* PtCu4, film with its surfaces parallel to the (001) planes, ≈13-Å-thick layer, film plane {110} in the underlying cubic frame, outermost Cu exchanged for Ni: PBE net spin moment 0.14 μB/atom
* GeCr2SiSe6, ultrathin sheet: r2SCAN+rVV10 net spin moment 0.60 μB/atom
* LaFeO3 [No. 221]: LDA net spin moment 0.51 μB/atom [experimental value: LaFeO3 (orthorhombic perovskite, Pnma): saturation moment per atom 0.0088 μB (single crystal, in a saturating field, weak ferromagnetic moment of canted antiferromagnet)]
* MnS [No. 225]: PBE net spin moment 2.35 μB/atom